{"compound": "CH3OH adsorbate on Ir(211) with an existing adlayer of 1.6 C5H4Me per nm²", "system": "1.82 nm² cell", "method": "r2SCAN+rVV10//rev-vdW-DF2", "remark": "the same calculation in rev-vdW-DF2 missed its lab check on clean surfaces", "binding energy to the surface (negative if bound) [eV]": -0.97}
{"compound": "ZrCl4 adsorbed on Cl-terminated Ge(111), with one Cl on each top Ge atom", "system": "coverage 0.80 per nm², intact", "method": "ωB97M-V//r2SCAN+rVV10", "remark": "not checked against measurements", "ΔE_ads (negative means binding) [eV]": -0.37}
{"compound": "RuCp2 adsorbed on fluorinated wurtzite ZnO(0001), with 5.6 bridging F per nm²", "system": "coverage 0.92 per nm², intact", "method": "RPBE-D3//r2SCAN+rVV10", "remark": "not checked against measurements; the slab has an unscreened polarization field; a bond of the surface opens", "ΔE_ads (negative means binding) [eV]": -1.11}
{"compound": "(CH3)2NNH2 adsorbed at Ru(0001) with 1.9 nm⁻² of pre-adsorbed chd", "system": "1.59 nm² cell, chd: 1,3-cyclohexadiene", "method": "RPBE//rev-vdW-DF2", "remark": "the same calculation in rev-vdW-DF2 missed its lab check on clean surfaces", "binding energy to the surface (negative if bound) [eV]": 0.17}
{"compound": "Mo((CH3)3CN)2(N(CH3)2)2 adsorbed on Mo(321) precovered with 9.0 NH per nm²", "system": "1.67 nm² cell", "method": "r2SCAN+rVV10//rev-vdW-DF2", "remark": "the same calculation in rev-vdW-DF2 missed its lab check on clean surfaces; the layer rearranges into a higher form than its reference, and a lower one may exist; it may split as it lands; the search may have missed a lower arrangement of the layer", "binding energy to the surface (negative if bound) [eV]": -2.49}
{"compound": "MoO2Cl2* on N(CH3)2-precovered Si-terminated t-MoSi2(112) (4.0 N(CH3)2 per nm²)", "system": "1.24 nm² cell", "method": "r2SCAN+rVV10//rev-vdW-DF2", "remark": "the same calculation in rev-vdW-DF2 missed its lab check on clean surfaces; the surface itself rearranges; it may split as it lands", "binding energy to the surface (negative if bound) [eV]": -3.26}
{"compound": "SiBrI3 on Si-terminated Mo5Si3(110)", "method": "optB88-vdW//rev-vdW-DF2", "remark": "the same calculation in rev-vdW-DF2 missed its lab check", "binding energy to the surface (negative if bound) [eV]": -2.56, "ΔE_form (ref. HBr(g), SiH4(g), HI(g), H2(g)) [eV]": -5.37}
{"compound": "acetylacetone (enol) adsorbed on amorphous Ta2O5 with 4.7 OH per nm²", "system": "coverage 0.79 per nm², intact", "method": "r2SCAN+rVV10", "remark": "not checked against measurements; one small patch, and a learned potential made the glass; the surface is metastable, as it has a lower form", "ΔE_ads (negative means binding) [eV]": -1.36}
{"compound": "Sc(MeCp)3 adsorbed on Al/Sc-terminated Al3Sc(111) precovered with 6.9 CH3 per nm²", "system": "2.03 nm² cell", "method": "rev-vdW-DF2", "remark": "this method missed its lab check on clean surfaces", "binding energy to the surface (negative if bound) [eV]": -0.58}
{"compound": "(dimethylamino)trimethylsilane (DMATMS) adsorbed on the bare GaSb(110) surface", "system": "coverage 0.63 per nm², intact", "method": "ωB97M-V//r2SCAN+rVV10", "remark": "the same calculation in r2SCAN+rVV10 missed its lab check", "ΔE_ads (negative means binding) [eV]": -1.21}
{"compound": "Al(CH3)3 adsorbed on Al/Cu-terminated θ-CuAl2(101)", "method": "RPBE//rev-vdW-DF2", "remark": "the same calculation in rev-vdW-DF2 missed its lab check; some starts fell apart, so it may be short-lived", "binding energy to the surface (negative if bound) [eV]": -0.03, "formation energy relative to Al(s), CH4(g) and H2(g) [eV]": 2.07}
{"compound": "I adatom on Si-precovered (9.8 per nm²), Si-terminated NbSi2(10-12)", "system": "1.53 nm² cell", "method": "optB88-vdW//rev-vdW-DF2", "remark": "the same calculation in rev-vdW-DF2 missed its lab check on clean surfaces", "binding energy to the surface (negative if bound) [eV]": -2.62, "change in adsorbate binding energy from the clean surface (positive = weakened, negative = strengthened) [eV]": 0.15}